* hydroxylated monoclinic HfO2(-111) slab carrying 2.3 terminal OH groups, 2.3 bridging OH groups and 2.3 H2O molecules per square nanometer of surface, Si atom (bonded to 3 C and Cl) of intact adsorbed SiMe3Cl, coverage 0.76 per nm²: PBEsol ΔSCF on r²SCAN+rVV10 geometries (remark: not checked against measurements) Si 2p3/2 core-level shift with respect to Si bound to 3 C and Cl in gaseous trimethylchlorosilane -0.43 eV